DFT results

RbPBr6 (C2/m, No. 12) (under biaxial strain of +1.5% in the (001) plane) was studied in DFT-r2SCAN, where its lowest q = 0 optical phonon frequency ν_opt (minus sign if imaginary) equals 25.80 cm-1.

Within DFT-PBEsol, Ag2Al2SSe3 (C2) (+3.6% uniaxial strain along [100], other dimensions held) is found to have a lowest q = 0 optical phonon frequency ν_opt (minus sign if imaginary) of 30.30 cm-1.

V4CrFe (P4/mmm, No. 123) was studied in DFT-HSE06, where its lowest q = 0 optical phonon frequency ν_opt (minus sign if imaginary) equals 121.8 cm-1.

Mg3ZnSe4 (P4/mmm) was studied in SevenNet-l3i5 (machine-learned potential), where its lowest q = 0 optical phonon frequency ν_opt (minus sign if imaginary) equals -72.28 cm-1.

Mg3Pt2Cu (Cmmm, No. 65) was studied in DFT-r2SCAN, where its lowest q = 0 optical phonon frequency ν_opt (minus sign if imaginary) equals 77.52 cm-1.

Within PET-OMAD-S (machine-learned potential), Sc4AlN5 (I4/m) is found to have a lowest q = 0 optical phonon frequency ν_opt (minus sign if imaginary) of 108.3 cm-1.

Ti3Cu4Sn2 (P-62m, No. 189) was studied in MACE-MPA-0 (machine-learned potential), where its lowest q = 0 optical phonon frequency ν_opt (minus sign if imaginary) equals 52.13 cm-1.

Within DFT-PBEsol, LuInOSe2 (P4/nmm) is found to have a lowest q = 0 optical phonon frequency ν_opt (minus sign if imaginary) of 23.14 cm-1.